Calculations on the recoil ejection of F from the surface of Si(100)-(2×1), with one Cl on each dimer atom, then modified (Cl replaced by F: 6.8 per nm²) (kick along the outward normal to the F atom, which has 1 F-Si bond to the surface and is outermost, 1.18 nm² cell at 0 K) with r2SCAN yield a F–Si bond length to the surface before the recoil of 1.61 Å and a net Bader charge of the kicked fluorine atom prior to recoil of -0.85 e.

Calculations on a substitutional fluorine impurity (F_O) in amorphous InGaZnO₄ (oxygen position formerly bound to one zinc atom at 2.16 Å and three indium atoms at 2.06, 2.21 and 2.24 Å) with r2SCAN (remark: a learned potential made the glass; not checked against measurements; one site in one model; in a larger cell the conduction band may take its electrons; includes a lasting rearrangement of the glass) yield an Ec − ε(1+/1-) of -1.54 eV.

With r2SCAN+rVV10//rev-vdW-DF2, we obtain for H adatom on Mo(110) already carrying 2.9 (CH₃)₃CN species/nm² (cell cross-section 1.75 nm^2) (remark: the same calculation in rev-vdW-DF2 missed its lab check on clean surfaces) a formation energy referenced to gas-phase H₂ of -0.88 eV.

With rev-vdW-DF2, we obtain for the reaction Nb(CH3)3Cl2(g) + 7 SiH4(g) → NbSi2(s) + 3 SiH3CH3(g) + 2 SiH3Cl(g) + 13/2 H2(g) (remark: this method missed its lab check, putting depositions too far uphill) a reaction energy (electronic) of -4.08 eV, a ΔG_rxn (200 °C, each gas at 1 bar) of -5.86 eV, a ΔG_rxn (300 °C, each gas at 1 bar) of -6.20 eV and a ΔG_rxn (400 °C, each gas at 1 bar) of -6.57 eV.

With r2SCAN+rVV10//PBE0-D3(BJ), we obtain for the gas-phase reaction ZrBr4 → ZrBr3 + Br (remark: not checked against measurements) a ΔHr(T = 298 K) of 416.0 kJ/mol.

Calculations on gaseous SiHMe3⁺ (doublet, cation of: trimethylsilane) with ωB97X-D3(BJ) yield a ∠(C–Si–H)_max of 117 °.

Calculations on the bcc Mo(110) / about 7 Å of melt-quenched MoO2 / fcc Cu(111) junction (the lowest in energy of 3 small samples, listed from the bottom up, matched at 11:14 surface cells, strained by up to 1.7%, each crystal's close-packed rows turned from the last one's by 4°) with RPBE (remark: the same calculation in r2SCAN missed its lab check; a learned potential made the glass; the film has reacted with the leads) yield a rigid W_sep at the weakest rigid cut of 0.95 J/m², a W_sep (relaxed) at the weakest rigid cut of 0.62 J/m², a rigid W_sep of the interface between lower Mo and MoO₂ of 8.04 J/m² and a rigid work of separation between the MoO₂ and the upper Cu of 0.95 J/m².

Calculations on tricarbonyl(trimethylenemethane)ruthenium adsorbed on clean (0001) surface of cobalt (simulation cell cross-section 0.84 nm²) with r2SCAN+rVV10 (remark: the adsorbed molecule has a nearly broken bond) yield a molecular adsorption energy (negative if bound) of -3.01 eV.

Calculations on Mo on Al's site in RuAl [Pm-3m] with RPBE + defect scattering theory (remark: not checked against measurements) yield a dilute-limit defect resistivity per at.% of 4.90 μΩ cm per at.%.

Calculations on isolated Al(ads) at step B (triangular microfacet) of Cu(111) with transition-state theory on RPBE with r2SCAN+rVV10's prefactor (remark: the same calculation in r2SCAN+rVV10 missed its lab check on barriers; the adatom is metastable, as it's lower once it enters or rearranges the surface) yield a downhill hop rate across the step edge, per path, 25 °C of 94000 s⁻¹, a downhill hop rate across the step edge, per path, 100 °C of 3.1e+06 s⁻¹, a downhill hop rate across the step edge, per path, 250 °C of 1.7e+08 s⁻¹ and a downhill hop rate across the step edge, per path, 400 °C of 1.6e+09 s⁻¹.

With PBEsol ΔSCF on r2SCAN geometries, we obtain for the complex formed by C-site F and a vacant Si site (FC–VSi) in 4H-SiC [#186] (4H polytype, charge -1, on the Si site with 4 C at 1.88 to 1.89 Å and the C site with 4 Si at 1.88 to 1.90 Å, atom: F with 3 Si at 1.91 to 2.36 Å, part of the defect) (remark: such values missed their lab check, which had only other elements; less sure, as charge may have moved towards the hole) a F 1s XPS chemical shift vs. F on the C site (q = +1) of -0.57 eV.

With RPBE ΔSCF on r2SCAN+rVV10 geometries, we obtain for an F atom (in HF, which has no bond to the surface; bonded to H) of reacted XeF2 (split into Xe (with no bond to the surface), F (on Ru) and HF (with H from the slab, with no bond to the surface)) on Ru(0001) slab with H adatoms in threefold fcc sites at full monolayer coverage (surface coverage 0.99 nm⁻²) (remark: not checked against measurements; other products may be lower) a F 1s binding energy plus the adsorbate-free surface's work function minus the 1s binding energy of F bonded to Xe in gaseous XeF₂ of -0.69 eV.

With RPBE//rev-vdW-DF2, we obtain for the reaction CHCCHCCH* → CHCCHCC* + H* on Al/Ir-terminated IrAl(110) (remark: not checked against measurements) a ΔEr (each adsorbed species calculated separately) of 0.15 eV.

With optB88-vdW//rev-vdW-DF2, we obtain for the surface reaction CH₃C(O)CHCHCHCH* + O* ⟶ CH₃C(O)CHCCHCH* + OH* on the Ir(111) slab (remark: not checked against measurements) a ΔEr (each adsorbed species calculated separately) of 0.02 eV.

Calculations on an isolated neutral H–Re atom pair (lowest electronic state found, unrestricted calculation) with scalar-relativistic r2SCAN yield a Nα − Nβ at R = 0.3 Å of 4, a Nα − Nβ at R = 0.35 Å of 4, a Nα − Nβ at R = 0.4 Å of 4, a Nα − Nβ at R = 0.45 Å of 4, a Nα − Nβ at R = 0.5 Å of 4 and a Nα − Nβ at R = 0.6 Å of 4.

With rev-vdW-DF2, we obtain for a 3-atom Cu cluster on α-cristobalite SiO2(101) with 4.9 Si-CH3 per nm² (unreacted with the surface) (remark: the same calculation in r2SCAN+rVV10 missed its lab check; the flat form isn't level) an energy of the heaped or upright form less the flat-lying form of -0.28 eV.